First-principles data

PBEsol on HSE06 geometries predicts that a Ta_Al center in sapphire (Al2O3) (charge 0, spin 1, about C3 symmetry, nucleus: Al with 6 O at 1.81 to 1.99 Å, 3.25 Å from the atom with the most spin, mean of 3 alike) has a ²⁷Al CQ of -3.43 MHz and a spin density integrated over the atom's Voronoi cell of 0.008 electrons.
HSE06 hybrid DFT predicts that the Ge_Al-Ti_Al associate in wurtzite AlN (charge -1, spin 1/2, about Cs symmetry, nucleus: Al with 4 N at 1.86 to 1.90 Å, 3.32 Å from the atom with the most spin, mean of 2 alike) has a ²⁷Al CQ of -2.65 MHz, a ηQ of 0.41, a spin density integrated over the atom's Voronoi cell of 0.005 electrons, a Ns↑ − Ns↓ in the atom's PAW sphere of 0.002 electrons and a p contribution to the site's PAW-sphere spin magnetisation of 0.002 electrons.